tetragonal gold copper iron arsenide AuCuFe₂As₂ [P-4m2] by RPBE → average DOS within approximately ±0.2 eV of the Fermi level 0.918 states/eV per atom, DOS spin polarization near EF -53.75 %, largest on-site spin moment 2.545 Bohr magnetons
hexagonal NbSTe [P-6m2] by DFT-LDA → average DOS within approximately ±0.2 eV of the Fermi level 1.154 states/eV per atom
Al2W3 [C2/m], on the lattice of Ti2W3 by DFT (PBEsol) → average DOS within approximately ±0.2 eV of the Fermi level 0.403 states/eV per atom
L10 NiCu [P4/mmm], [110] axis strained uniaxially by +1% by DFT (PBEsol) (remark: doubtful) → average DOS within approximately ±0.2 eV of the Fermi level 1.153 states/eV per atom
trigonal hafnium niobium nitride Hf₂NbN₃ [P-3m1], in the unit cell of Hf₂ZrN₃ by DFT (PBEsol) → average DOS within approximately ±0.2 eV of the Fermi level 0.340 states/eV per atom
WRu [P4/mmm] by r2SCAN meta-GGA → average DOS within approximately ±0.2 eV of the Fermi level 0.945 states/eV per atom, mean magnitude of the group velocity on the Fermi surface 6.141 10⁵ m/s
monoclinic zirconium titanium tungsten silicide ZrTiWSi₆ [P2], +0.75% isotropic strain within the (001) plane by DFT (PBEsol) → average DOS within approximately ±0.2 eV of the Fermi level 0.260 states/eV per atom, strain energy per atom 2.136 meV/atom, mean in-plane stress (negative in compression) 3.148 GPa
orthorhombic cobalt vanadium selenide CoVSe₄ [Cmmm], at a pressure of 5 GPa by revPBE → average DOS within approximately ±0.2 eV of the Fermi level 0.699 states/eV per atom
tetragonal Ga₂SbPAs₂ [I-4m2] by r2SCAN meta-GGA → average DOS within approximately ±0.2 eV of the Fermi level 0.380 states/eV per atom
cubic intermetallic NiHf₂ [Fm-3m] by DFT (PBEsol) → average DOS within approximately ±0.2 eV of the Fermi level 1.541 states/eV per atom
SiS2 [P63/mmc] by PBE+D3(BJ) → average DOS within approximately ±0.2 eV of the Fermi level 0.135 states/eV per atom, total energy with respect to the Ibam structure 484.3 meV/atom
GdNaInHg [P4/nmm] by DFT (PBE) (remark: doubtful) → average DOS within approximately ±0.2 eV of the Fermi level 0.817 states/eV per atom, DOS spin polarization near EF -37.21 %
monoclinic Ta₂TiNbV₂C₄ [Pm] by DFT (PBE) → average DOS within approximately ±0.2 eV of the Fermi level 0.272 states/eV per atom
orthorhombic InGaAsBi [Pmm2], +2.4% isotropic strain within the (100) plane by revTPSS → average DOS within approximately ±0.2 eV of the Fermi level 0.179 states/eV per atom
hexagonal CdHgPF [P-6m2] by revPBE+D3(BJ) → average DOS within approximately ±0.2 eV of the Fermi level 0.130 states/eV per atom
hexagonal NbPI [P-6m2] by PW91 → average DOS within approximately ±0.2 eV of the Fermi level 0.929 states/eV per atom
hexagonal indium aluminum carbide InAl₃C₃ [P-6m2], [0001] axis strained uniaxially by +1% by r2SCAN meta-GGA → average DOS within approximately ±0.2 eV of the Fermi level 0.226 states/eV per atom
trigonal GaInB₂N₄ [P3m1] by rev-vdW-DF2 → average DOS within approximately ±0.2 eV of the Fermi level 0.566 states/eV per atom
hcp Ta [P63/mmc] by DFT (PBE) → average DOS within approximately ±0.2 eV of the Fermi level 1.301 states/eV per atom, mean magnitude of the group velocity on the Fermi surface 4.621 10⁵ m/s, ΔE vs. BCC 275.5 meV/atom
trigonal strontium mercury arsenide SrHg₂As₂ [P-3m1] by DFT-LDA → average DOS within approximately ±0.2 eV of the Fermi level 0.068 states/eV per atom
tetragonal potassium lanthanum ruthenium oxide KLaRu₂O₆ [P4/mmm], -3% isotropic strain within the (100) plane by DFT (PBE) → average DOS within approximately ±0.2 eV of the Fermi level 0.549 states/eV per atom, largest on-site spin moment 0.001 Bohr magnetons
tetragonal Si₃C₂Ge [I-4m2], under biaxial strain of -4.5% in the (001) plane, other dimensions fixed by DFT (PBEsol) → average DOS within approximately ±0.2 eV of the Fermi level 0.212 states/eV per atom, mean in-plane stress (negative in compression) -17.98 GPa
Mo [Fm-3m] by PBEsol+SOC → average DOS within approximately ±0.2 eV of the Fermi level 1.232 states/eV per atom, mean magnitude of the group velocity on the Fermi surface 5.468 10⁵ m/s
NaCl-type MoN by DFT (PBE) → average DOS within approximately ±0.2 eV of the Fermi level 0.854 states/eV per atom, mean magnitude of the group velocity on the Fermi surface 5.949 10⁵ m/s, total energy with respect to the P63/mmc structure 376.9 meV/atom
NiAs-type NiBi, [0001] axis strained uniaxially by +1% by DFT-LDA → average DOS within approximately ±0.2 eV of the Fermi level 0.639 states/eV per atom, mean magnitude of the group velocity on the Fermi surface 6.142 10⁵ m/s, strain energy per atom 0.684 meV/atom, σ (uniaxial, tension positive) 0.996 GPa
Ba2TiPbO6 [P4/mmm] by DFT (PBE) → average DOS within approximately ±0.2 eV of the Fermi level 0.054 states/eV per atom
trigonal InGaSb₂N₄ [P3m1] by DFT (PBEsol) → average DOS within approximately ±0.2 eV of the Fermi level 0.240 states/eV per atom
rhombohedral hafnium niobium nitride Hf₂Nb₃N₅ [R-3m], at a pressure of 20 GPa by r2SCAN meta-GGA → average DOS within approximately ±0.2 eV of the Fermi level 0.360 states/eV per atom
monoclinic Hf₂Br₃Cl₃ [Cm], under biaxial strain of +2% in the (001) plane, other dimensions fixed by PBE+D3(BJ) → average DOS within approximately ±0.2 eV of the Fermi level 0.702 states/eV per atom, strain energy per atom 4.852 meV/atom, mean in-plane stress (negative in compression) 1.498 GPa
hcp Tc, [1-100] axis strained uniaxially by +1.2% by DFT (PBE) → average DOS within approximately ±0.2 eV of the Fermi level 1.049 states/eV per atom, mean magnitude of the group velocity on the Fermi surface 4.781 10⁵ m/s, strain energy per atom 2.390 meV/atom, σ (uniaxial, tension positive) 4.038 GPa
trigonal intermetallic WMo₂ [P-3m1] by DFT-LDA → average DOS within approximately ±0.2 eV of the Fermi level 0.541 states/eV per atom, mean magnitude of the group velocity on the Fermi surface 7.797 10⁵ m/s
monoclinic palladium iridium platinum germanide Pd₃IrPt₂Ge₃ [Pm] by r2SCAN+rVV10 → average DOS within approximately ±0.2 eV of the Fermi level 0.289 states/eV per atom